Calculated properties

At the DFT-HSE06 level, cubic Fr2TeCl6 [Fm-3m] shows an energy of formation of -1.33 eV per atom.
According to DFT-r2SCAN, monoclinic AlIn4P3SbAs [Cm] has an energy of formation of -0.37 eV per atom.
At the DFT-r2SCAN level, arsenopyrite-type FeAsSe shows an energy of formation of -0.21 eV per atom.
At the SCAN+rVV10 level, orthorhombic Cu4SiGe [Imma] (remark: doubtful: it includes the strain energy of another functional's geometry) shows an energy of formation of 0.02 eV per atom.
According to MACE-MPA-0 (machine-learned potential), tetragonal CdAlIn6Mg8 [I4/mmm] has an energy of formation of -0.07 eV per atom.
According to optB88-vdW, MoRuIrO6 [P3m1] (remark: doubtful: it includes the strain energy of another functional's geometry) has an energy of formation of -1.31 eV per atom.
According to r2SCAN+rVV10, TiHfCN [P4/mmm] (remark: doubtful: it includes the strain energy of another functional's geometry) has an energy of formation of -1.62 eV per atom.
At the BEEF-vdW level, tetragonal Mo3Nb2Ti [P4/mmm] (remark: doubtful: it includes the strain energy of another functional's geometry) shows an energy of formation of -0.09 eV per atom.
At the PET-MAD-S 1.6+D3(BJ) (machine-learned potential) level, monoclinic SnCdAsSb [Cc] shows an energy of formation of -0.11 eV per atom.
At the DFT (LDA) level, monoclinic Sn5CdTe6 [C2/m] (remark: doubtful: it includes the strain energy of another functional's geometry) shows an energy of formation of -0.24 eV per atom.
According to DFT-PBEsol, orthorhombic PtMoHf2Si2 [Pmc21] has an energy of formation of -0.86 eV per atom.
According to DFT-PBEsol, YCuW2O8 [P-1] has an energy of formation of -2.30 eV per atom.